Calculations on the F_i-H_i complex in monoclinic zirconium oxide (P2_1/c) (charge +1, spin 1/2, about C1 symmetry, nucleus: Zr with 7 O at 2.05 to 2.28 Å, 4.29 Å from the atom with the most spin) with r2SCAN on HSE06 geometries (remark: the isotropic part is numerically unsure by about 3 MHz; the isotropic part lacks core polarization; in a test radical the isotropic part was over 25% off the all-electron value) yield a ⁹¹Zr isotropic hyperfine coupling constant of -9.58 MHz.
With DD-PBE0 on HSE06 geometries, we obtain for Fe_Hf in hafnium zirconate (HfZrO4) (Pc) (polar orthorhombic phase, Hf and Zr in alternate (001) planes, charge +2, spin 2, about C1 symmetry, nucleus: Zr with 7 O at 2.01 to 2.35 Å, 3.28 Å from the atom with the most spin) (remark: hardly checked against measurements for such a metal; a lower, rearranged state exists; the ground state is unsure; the isotropic part is numerically unsure by about 3 MHz; the isotropic part lacks core polarization) a ⁹¹Zr isotropic hyperfine coupling constant of -3.81 MHz.